First-principles data

Calculations on Ta3Nb3Pb2 (space group R32) with GGA-PBE yield an average DOS within approximately ±0.2 eV of the Fermi level of 1.127 states/eV per atom.

Calculations on GaAl3Sb4 (space group Amm2) with rev-vdW-DF2 yield a theoretical energy band gap of 0.37 eV.

With PET-OMat-S (machine-learned potential), we obtain for W4Mo3N7 (space group P-6m2) (P-6m2 ordering, 21% unlike pairs) a cell volume per atom of 10.3 Å^3/atom.

Calculations on Y3Sc4N7 (space group R-3m) (R-3m order with 43% unlike pairs) with SCAN (remark: doubtful: it includes the strain energy of another functional's geometry) yield a total energy with respect to the R3m-ordered phase of -1.473 meV per atom.